| Formula | Symmetry | Functional | Atomic volume [Å^3/atom] |
|---|---|---|---|
| NbSeOF7 | Pnma | r2SCAN+rVV10 | 14.7 |
| MgNi5As2 (magnesium nickel arsenide) | P2_1/m | r²SCAN | 12.9 |
| ordered MgSn0.9375Ge0.0625AsP | C2 | HSEsol | 25.5 |
| Cs2CaBr4 (cesium calcium bromide) | I4/mmm | r2SCAN+rVV10 | 40.3 |